Simulation summary

Task: estimate the r²SCAN result for an O atom (bonded to 2 In, 1 Ga and 1 Zn at 1.86 to 2.24 Å) in low-density amorphous structure of InGaZnO4 at 5.53 grams per cubic centimetre (quenched, defect-free, sample ID 5) (remark: such values missed their lab check; a learned potential made the glass).
Answer: C_Q(¹⁷O) -3.02 MHz and quadrupolar asymmetry 0.08

Q: What does LAK on r2SCAN geometries give for an O atom (bonded to 3 In; 3.23 Å from the defect) at an O vacancy (charge 0; the missing O was bonded to 1 In and 2 Ga; nearest metals In at 1.5 Å, Ga at 1.7 Å, Ga at 2.8 Å, Zn at 3.2 Å and Zn at 3.3 Å) in amorphous In-Ga-Zn-O (In:Ga:Zn = 2:1:1) (remark: such values missed their lab check; a learned potential made the glass; the sign means little, as η is near 1)?
A: The C_Q(¹⁷O) is 3.65 MHz.

Task: estimate the LAK on r2SCAN geometries result for an O atom (bonded to 4 In; 3.68 Å from the defect) at an O vacancy (charge +2; the missing O was bonded to 4 In; nearest metals In at 2.0 Å, In at 2.4 Å, In at 2.5 Å, In at 2.7 Å and In at 3.2 Å) in amorphous In2O3 (remark: such values missed their lab check; a learned potential made the glass; includes a lasting rearrangement of the glass).
Answer: C_Q(¹⁷O) 1.93 MHz

Task: estimate the LAK on r2SCAN geometries result for an O atom (bonded to 3 In and 1 Ga at 2.09 to 2.29 Å) in amorphous In-Ga-Zn oxide (In:Ga:Zn = 2:2:1) (defect-free, quenched sample 5) (remark: such values missed their lab check; a learned potential made the glass).
Answer: C_Q(¹⁷O) -1.99 MHz

Task: estimate the HSE06 on r2SCAN geometries result for an O atom (bonded to 1 In and 3 Zn; 3.57 Å from the defect) at interstitial H (charge -1; as H on metal; nearest metals In at 1.8 Å, Zn at 1.9 Å, In at 2.5 Å, In at 2.8 Å and Zn at 2.8 Å) in amorphous In-Zn-O with In:Zn = 1:1 (remark: such values missed their lab check; a learned potential made the glass; usually not the lowest form at this charge).
Answer: C_Q(¹⁷O) -2.51 MHz

Q: What does HSE06 on r2SCAN geometries give for an O atom (bonded to 1 In and 3 Zn; 3.01 Å from the defect) at an O vacancy holding two H (charge 0; as two H on metals; the missing O was bonded to 2 In, 1 Ga and 1 Zn; nearest metals In at 1.6 Å, Ga at 1.8 Å, Zn at 2.7 Å, In at 3.3 Å and Ga at 3.8 Å) in amorphous In-Ga-Zn-O (In:Ga:Zn = 1:3:2) (remark: such values missed their lab check; a learned potential made the glass; the structure isn't a minimum in HSE06; includes a lasting rearrangement of the glass)?
A: The C_Q(¹⁷O) is -3.42 MHz.

Q: What does r²SCAN give for an O atom (bonded to 1 In, 1 Ga and 1 Zn; 2.55 Å from the defect) at an O vacancy (charge +2; the missing O was bonded to 3 In and 1 Zn; nearest metals In at 2.4 Å, In at 2.4 Å, In at 2.4 Å, Zn at 2.9 Å and In at 3.2 Å) in amorphous In-Ga-Zn oxide (In:Ga:Zn = 3:1:2) (remark: such values missed their lab check; a learned potential made the glass)?
A: The C_Q(¹⁷O) is 5.27 MHz and the quadrupolar asymmetry is 0.32.

Q: What does HSE06 on r2SCAN geometries give for an O atom (neighbours Zn at 1.95 Å (which has 3 O), Zn at 1.95 Å (4 O), In at 2.17 Å (5 O), In at 2.29 Å (5 O); 3.07 Å from the defect) at an O vacancy holding one H (charge +1; as H on metal; the missing O was bonded to 4 Zn; nearest metals Zn at 1.9 Å, Zn at 2.1 Å, Zn at 2.4 Å, Zn at 2.8 Å and Zn at 2.9 Å) in amorphous In-Ga-Zn-O (In:Ga:Zn = 1:1:4) (remark: such values missed their lab check; a learned potential made the glass; the sign means little, as η is near 1)?
A: The C_Q(¹⁷O) is -1.09 MHz and the quadrupolar asymmetry is 0.95.

Task: estimate the LAK on r2SCAN geometries result for an O atom (bonded to 2 Ga and 1 Zn; to 1 Ga and 2 Zn without the defect; 2.89 Å from the defect) at interstitial H (charge -1; as a hydroxyl; nearest metals Zn at 2.6 Å, Zn at 2.6 Å, Zn at 2.6 Å, Zn at 2.7 Å and Zn at 2.7 Å) in amorphous Ga-Zn oxide (Ga:Zn = 2:1) (remark: such values missed their lab check; a learned potential made the glass; metals trap two of the electrons, and in HSE06 such forms are almost never as stable as charge +1; includes a lasting rearrangement of the glass).
Answer: C_Q(¹⁷O) 4.82 MHz

Q: What does r²SCAN give for an O atom (bonded to 4 In at 2.12 to 2.31 Å) in amorphous In-Ga-O with In:Ga = 3:1 (quenched, defect-free, sample ID 4) (remark: such values missed their lab check; a learned potential made the glass)?
A: The C_Q(¹⁷O) is 2.31 MHz and the quadrupolar asymmetry is 0.31.

Task: estimate the r2SCAN with semicore states result for an O atom (bonded to 1 In and 3 Zn at 1.96 to 2.23 Å) in amorphous In-Ga-Zn-O (In:Ga:Zn = 1:3:6) (quenched, defect-free, sample ID 2) (remark: such values missed their lab check; a learned potential made the glass).
Answer: C_Q(¹⁷O) -2.73 MHz

Task: estimate the LAK on r2SCAN geometries result for an O atom (bonded to 2 In and 2 Ga; 3.72 Å from the defect) at an O vacancy holding two H (charge +2; as one H on metal and a hydroxyl; the missing O was bonded to 1 In and 3 Ga; nearest metals Ga at 1.9 Å, Ga at 2.2 Å, Ga at 2.3 Å, In at 2.5 Å and Ga at 3.6 Å) in amorphous In-Ga-O with In:Ga = 1:5 (remark: such values missed their lab check; a learned potential made the glass).
Answer: C_Q(¹⁷O) 2.07 MHz

Q: What does r²SCAN give for an O atom (bonded to 1 Ga and 3 Zn at 1.90 to 2.02 Å) in amorphous Ga-Zn-O with Ga:Zn = 1:5 (quenched, defect-free, sample ID 2) (remark: such values missed their lab check; a learned potential made the glass)?
A: The C_Q(¹⁷O) is 1.38 MHz and the quadrupolar asymmetry is 0.89.

Task: estimate the LAK on r2SCAN geometries result for an O atom (bonded to 1 In, 1 Ga and 1 Zn; 3.44 Å from the defect) at interstitial H (charge +1; as a hydroxyl; nearest metals In at 2.6 Å, In at 2.6 Å, In at 3.0 Å, Ga at 3.2 Å and In at 3.8 Å) in amorphous In-Ga-Zn-O (In:Ga:Zn = 3:1:1) (remark: such values missed their lab check; a learned potential made the glass).
Answer: C_Q(¹⁷O) -3.52 MHz

Task: estimate the r²SCAN result for an O atom (bonded to 4 In at 2.12 to 2.46 Å) in amorphous In-Ga-Zn-O (In:Ga:Zn = 4:2:3) (quenched, defect-free, sample ID 2) (remark: such values missed their lab check; a learned potential made the glass).
Answer: C_Q(¹⁷O) 5.32 MHz and quadrupolar asymmetry 0.10

Task: estimate the r2SCAN with semicore states result for an O atom (bonded to 2 Ga and 1 Zn at 1.84 to 2.02 Å) in amorphous In-Ga-Zn oxide (In:Ga:Zn = 1:4:1) (defect-free, quenched sample 1) (remark: such values missed their lab check; a learned potential made the glass).
Answer: C_Q(¹⁷O) 4.79 MHz

Task: estimate the LAK on r2SCAN geometries result for an O atom (bonded to 2 In and 1 Zn; 2.78 Å from the defect) at an O vacancy holding two H (charge 0; as two H on metals; the missing O was bonded to 1 Ga and 3 Zn; nearest metals Zn at 1.7 Å, Zn at 1.9 Å, Zn at 1.9 Å, Ga at 2.4 Å and In at 3.5 Å) in amorphous In-Ga-Zn-O (In:Ga:Zn = 1:2:1) (remark: such values missed their lab check; a learned potential made the glass; includes a lasting rearrangement of the glass).
Answer: C_Q(¹⁷O) 5.07 MHz

Q: What does r2SCAN with semicore states give for an O atom (bonded to 3 In at 2.02 to 2.11 Å) in amorphous In-Ga-Zn-O (In:Ga:Zn = 5:1:3) (quenched, defect-free, sample ID 2) (remark: such values missed their lab check; a learned potential made the glass)?
A: The C_Q(¹⁷O) is 4.27 MHz.

Task: estimate the LAK on r2SCAN geometries result for an O atom (bonded to 3 Ga; 3.63 Å from the defect) at interstitial H (charge -1; as a hydroxyl; nearest metals Ga at 2.2 Å, Ga at 2.7 Å, Ga at 3.0 Å, Ga at 3.2 Å and Ga at 3.3 Å) in amorphous Ga2O3 (remark: such values missed their lab check; a learned potential made the glass; metals trap two of the electrons, and in HSE06 such forms are almost never as stable as charge +1; includes a lasting rearrangement of the glass).
Answer: C_Q(¹⁷O) 2.99 MHz

Q: What does r²SCAN give for an O atom (bonded to 1 In and 2 Zn; to 1 In and 3 Zn without the defect; 3.87 Å from the defect) at interstitial H (charge +1; as a hydroxyl; nearest metals Ga at 2.3 Å, Zn at 2.5 Å, In at 2.5 Å, Ga at 2.6 Å and Zn at 2.9 Å) in amorphous In-Ga-Zn oxide (In:Ga:Zn = 2:1:2) (remark: such values missed their lab check; a learned potential made the glass; the sign means little, as η is near 1)?
A: The C_Q(¹⁷O) is 4.62 MHz and the quadrupolar asymmetry is 0.99.

Q: What does LAK on r2SCAN geometries give for an O atom (bonded to 2 Ga and 1 Zn at 1.84 to 1.95 Å) in amorphous Ga-Zn oxide (Ga:Zn = 1:2) (defect-free, quenched sample 1) (remark: such values missed their lab check; a learned potential made the glass)?
A: The C_Q(¹⁷O) is 4.48 MHz.

Task: estimate the HSE06 on r2SCAN geometries result for an O atom (bonded to 3 In and 1 Zn; 3.00 Å from the defect) at an O vacancy holding one H (charge -1; as H on metal; the missing O was bonded to 2 In and 2 Zn; nearest metals In at 1.6 Å, In at 1.9 Å, In at 2.5 Å, Zn at 2.5 Å and Zn at 2.8 Å) in amorphous In-Ga-Zn-O (In:Ga:Zn = 5:1:6) (remark: such values missed their lab check; a learned potential made the glass; it may ionize in a larger cell; metals trap two of the electrons, and in HSE06 such forms are almost never as stable as charge +1; includes a lasting rearrangement of the glass; the sign means little, as η is near 1).
Answer: C_Q(¹⁷O) 2.60 MHz

Q: What does LAK on r2SCAN geometries give for an O atom (neighbours Zn at 1.99 Å (which has 4 O), Zn at 2.01 Å (4 O), Zn at 2.03 Å (3 O), Zn at 2.04 Å (4 O); 3.33 Å from the defect) at an O vacancy holding two H (charge 0; as two H on metals; the missing O was bonded to 2 In and 2 Zn; nearest metals Zn at 1.9 Å, Zn at 2.3 Å, In at 2.4 Å, In at 2.6 Å and Zn at 2.7 Å) in amorphous In-Zn-O with In:Zn = 1:3 (remark: such values missed their lab check; a learned potential made the glass; includes a lasting rearrangement of the glass)?
A: The C_Q(¹⁷O) is 3.77 MHz and the quadrupolar asymmetry is 0.57.